- CuAu-I GaAlAs2, (001) biaxial strain, ε = +1%: HSE06@PBE calculated Eg^dir 1.419 eV
- rhombohedral SrCdOS (R3m), under 4 GPa: GLLB-SC calculated Eg^dir 3.076 eV
- wurtzite AlSb (P63mc), -3% biaxial strain in the (0001) plane: PBEsol calculated Eg^dir 1.358 eV; vs experiment: unstrained AlSb (F-43m): smallest direct gap = 2.22 eV (300 K)
- trigonal Zn2PCl (P3m1): HSE06 calculated Eg^dir 0.432 eV
- cubic SrTiO3 (Pm-3m), under 3 GPa: r²SCAN calculated Eg^dir 2.640 eV; vs experiment: SrTiO3 (cubic perovskite, Pm-3m) at ambient pressure: smallest direct gap = 3.75 eV
- monoclinic CSiO4 (P2_1): HSEsol calculated Eg^dir 7.956 eV
- CdSe, two-dimensional crystal: MS2 calculated Eg^dir 1.938 eV
- akimotoite (MgSiO3), (0001) biaxial strain, ε = -3%: HSE06@PBE calculated Eg^dir 8.761 eV; vs experiment: unstrained MgSiO3 (enstatite, Pbca): band gap = 8.8 eV (300 K, normal-incidence specular reflectance)
- rhombohedral RbClF2 (R-3m): PBE0@PBE calculated Eg^dir 6.317 eV
- hexagonal InGaS2 (P-6m2): HSEsol calculated Eg^dir 1.756 eV
- orthorhombic Cs2Au2I3Cl3 (Fmm2), -1.2% strain applied along the [001] axis: PBE0@PBE calculated Eg^dir 2.143 eV
- monoclinic ScTaCl8 (P2), (001) biaxial strain, ε∥ = +2%, ε⊥ = 0: PBE+D3(BJ) calculated Eg^dir 2.139 eV
- tetragonal ZnSc2SiO6 (I4/m), under 2 GPa: HSE06+D3(BJ) calculated Eg^dir 4.121 eV
- trigonal Cd3Mg3S5Te (P3m1): PBE0@PBE calculated Eg^dir 1.699 eV
- rhombohedral ScGa2AlO6 (R3): r²SCAN0 calculated Eg^dir 7.080 eV
- trigonal Sc2Ge2S5 (P-3m1): HSE06 calculated Eg^dir 1.377 eV